Calculated properties

CuAu-ordered GaAlAs2 (space group No. 115), antisite As on the Ga sublattice (As(Ga)); r²SCAN with HSE06 band edges; ZPL (e⁻ capture at q = +1) 1.03 eV; relaxation energy for electron capture in charge state +1 0.17 eV; average vibrational quantum for electron capture by a centre of charge +1 30 meV; Huang–Rhys factor (lower bound) for electron capture in the +1 charge state 5.7; classical nonradiative multiphonon (NMP) barrier for electron capture in charge state +1 1.07 eV; emission peak energy for radiative electron capture in charge state +1 0.86 eV
AgMgAsO4 (space group No. 82), small electron polaron; r2SCAN (remark: no self-trapped carrier was found); self-trapping energy E_ST 0.00 eV
Ca4PdO6 (space group No. 167), (01-12) slab, half a layer of Ca termination above O, from the bulk band edges; r2SCAN; E_vac − E_VBM 3.52 eV
KC3O4N3 (space group C2/m), interstitial H, in equilibrium with the phases into which the crystal would decompose; r²SCAN with HSE06 band edges; midgap formation energy 0.65 eV